DFT results

CsTlF2 in C2/m, (001) surface, 5.4 Å film; GGA-PBEsol; CBM depth below vacuum: 1.7 eV
ScCuOS(101) in P4/nmm, #129, 13.2 Å thick; r2SCAN-L; CBM depth below vacuum: 3.1 eV
ordered Cd₀.₅Zn₀.₅S, (110) slab, ~10 Å thick ({21-30} of the parent hexagonal lattice); HISS; CBM depth below vacuum: 3.7 eV
ZrGeO4 in I41/amd, (110) surface, 11.9 Å film; AM05; CBM depth below vacuum: 3.7 eV
LiSrP(112̄0) in P6₃/mmc, #194, 10.9 Å thick; r²SCAN; CBM depth below vacuum: 2.2 eV
Mg₂ZnO₃(010) in Cmmm, #65, 6.4 Å thick; N12-SX; CBM depth below vacuum: 2.1 eV
Ag2ClBr in I-42d, (110) surface, 8.5 Å film; HSEsol; CBM depth below vacuum: 4.6 eV
Bi₂SbGaTe₆ in Pm, #6, 2D sheet, layer count 1; rVV10; CBM depth below vacuum: 5.1 eV
CsKS(100) in P4/nmm, #129, 10.1 Å thick; GGA-PBEsol; CBM depth below vacuum: 1.1 eV
RbSr₂TaO₅(010) in Immm, #71, 12.5 Å thick; GGA-PBEsol; CBM depth below vacuum: 2.8 eV
CaPb2Te3, (010) film, about 10 Å thick, with Sr for the outermost Ca; HISS; CBM depth below vacuum: 3.1 eV
AuAlClBr3, I substituting for Br (site 2 of 3) in a sheet, 1 in 18; GGA-PBEsol (remark: doubtful); CBM depth below vacuum: 3.4 eV
CdI2-type SiS₂ in P3̄m1, #164, 2D sheet, 2-layer-thick film; r2SCAN+rVV10; CBM depth below vacuum: 5.0 eV
SrMnTeO₆(112̄0) in P312, #149, 7.6 Å thick; r2SCAN+rVV10; CBM depth below vacuum: 4.8 eV
Sr₂GeN₂(110) in Cmce, #64, 9.7 Å thick; r²SCAN; CBM depth below vacuum: 2.1 eV
ordered LiBa₀.₅Sr₀.₅Sb(112̄0) in P3̄m1, #164, 4.8 Å thick; HSE; CBM depth below vacuum: 2.1 eV
AlB₃N₄(112̄0) in R3m, #160, 4.0 Å thick; GGA-PBEsol; CBM depth below vacuum: 4.6 eV
ordered In₀.₂₅Al₀.₇₅P(010) in Cm, #8, 9.8 Å thick; LDA; CBM depth below vacuum: 4.1 eV
YMoO₃(100) in Pnma, #62, 8.8 Å thick; HSE (remark: not the ground state); CBM depth below vacuum: 2.6 eV
K₂CaSn₂S₄(100) in C2/m, #12, 13.0 Å thick; HSE; CBM depth below vacuum: 2.7 eV
Ge₂Si(100) in C2, #5, slab thickness 8.3 Å, H-passivated; LDA; CBM depth below vacuum: 3.2 eV
Ag₂HgSiS₃Se(010) in Cm, #8, 3.9 Å thick; GGA-PBEsol; CBM depth below vacuum: 4.9 eV
theta-Al₂O₃(100) in C2/m, #12, 11.5 Å thick; revTPSS; CBM depth below vacuum: 2.3 eV [experiment: Al2O3 (phase not stated): electron affinity = 1.92 eV]
Cs₂NiH₄(100) in I4/mmm, #139, 12.2 Å thick; HSEsol; CBM depth below vacuum: 1.5 eV